Computed values

According to DFT (r2SCAN), HfWO5 (I4mm) has a volume of 19.2 A^3/atom.
According to r2SCAN+D3(BJ), arsenic triiodide (R-3) has an electron band mass of 0.69 m0.
At the PBE+D3(BJ) level, VZr2S3Se3 (P3m1) shows an enthalpy of formation of -1.26 eV per atom.
According to MACE-MPA-0+D3(BJ) (machine-learned potential), ordered In0.75Al0.25N (P3m1) has an enthalpy of formation of -0.34 eV per atom.
At the DFT (PBE) level, NaLiClBr (R3m) (-0.75% uniaxial strain along [0001]) (remark: doubtful) shows an orientationally averaged effective hole mass (harmonic average) of 1.049 m0.
According to DFT-LDA, ordered PbGeS0.5Se0.5Te (Pm) (remark: doubtful: it includes the strain energy of another functional's geometry) has an enthalpy of formation of -0.23 eV per atom.
According to DFT (PBEsol), TiTaNbN3 (Imm2) has a volume of 10.1 A^3/atom.
According to SevenNet-0 (machine-learned potential), RuVSi4 (P4/mmm) has a Voigt–Reuss–Hill shear modulus of 51.80 GPa, an E_Hill of 138.7 GPa, an elastic constant C11 of 183.7 GPa, an elastic constant C12 of 156.0 GPa, an elastic constant C13 of 95.08 GPa and an elastic constant C33 of 232.2 GPa.
At the DFT (PBE) level, indium monotelluride (Fm-3m) (remark: doubtful) shows an average band velocity magnitude at EF of 9.168 10⁵ m/s.
At the GW (G₀W₀@PBEsol) level, cubic perovskite CaSnO3 (Pm-3m) shows a theoretical lowest direct bandgap of 3.925 eV.
According to DFT (PBE), C54 titanium disilicide (Fddd) has an average DOS within approximately ±0.2 eV of the Fermi level of 0.356 states/eV per atom.
According to DFT (PBE), TiSiC2 (P3m1) (ordered, space group P3m1, 25% unlike pairs) has an enthalpy of formation of -0.17 eV per atom.